Computed values

At the r2SCAN level, SrCaTi2O6 (space group P4/mmm) (remark: doubtful) shows a hole effective mass (harmonic mean over directions) of 1.160 m₀. At the rev-vdW-DF2 level, PtPdTeSe3 (space group Pc) shows a density of electronic states g(E) within roughly 0.4 eV on either side of the Fermi level of 0.286 states/eV per atom. According to PBE, a sheet of InSbTe3 (+1.5% biaxial strain in its plane) has an elastic strain energy of 2.606 meV atom⁻¹ and an average in-plane stress (tensile positive) of 1.012 N/m. According to PET-OMat-S (machine-learned potential), NiSbTe₄ (space group P2/m, no. 10) has an E_form of -0.1 eV per atom.